Computed values

Compound & Symmetry & System & Method & Result \\
\hline
NaAg$_{3}$HfS$_{4}$ & No. 215 & - & AM05 & hole mass (harmonic mean over directions) 0.753 m_e \\
NbZn$_{2}$Al & No. 123 & - & optB88-vdW & density of states within about 0.2 eV of the Fermi level 0.231 states/eV per atom; mean Fermi velocity 6.663 10⁵ m/s \\
Pb4SSe2Te & Pmm2 & - & r2SCAN meta-GGA & lattice constant a 4.381 Å; lattice constant b 6.252 Å; lattice constant c 8.918 Å; density 7.794 g/cm³; mean distance to the nearest neighbour 2.992 Å; mean distance from Pb to its 6 nearest neighbours 3.131 Å \\
MgLaScCd & No. 216 & +2% axial strain along [100] at fixed cross-section & DFT-LDA & density of states within about 0.2 eV of the Fermi level 1.193 states/eV per atom; mean Fermi velocity 2.588 10⁵ m/s; energy relative to the unstrained cell 3.081 meV/atom; uniaxial stress, positive in tension 1.813 GPa \\
AlNb$_{2}$Ru$_{3}$ & No. 123 & - & PET-OMat-S (machine-learned potential) & lowest optical phonon at the zone centre (negative if imaginary) 97.23 cm⁻¹ \\
In2STe2 & I41md & - & r2SCAN meta-GGA & formation energy -0.5 eV per atom \\
cubic perovskite strontium ferrate(IV) & No. 221 & - & r2SCAN meta-GGA & volume 11 Å³ per atom \\
Ti$_{4}$ZnInN$_{2}$ & No. 187 & under uniaxial strain of -3% in the [1$\bar{1}$00] direction & r2SCAN meta-GGA & density of states within about 0.2 eV of the Fermi level 0.458 states/eV per atom; energy relative to the unstrained cell 10.22 meV/atom; uniaxial stress, positive in tension -8.356 GPa \\